r2SCAN predicts that B-substituted wurtzite GaN (4.17% cation-site substitution) ((0001) film, in-plane biaxial strain -1%, a single quasi-random Ga<sub>46</sub>B<sub>2</sub>N<sub>48</sub> configuration) (remark: not checked against measurements) has a thickness-extensional coupling factor squared, k_t² of 0.7 %.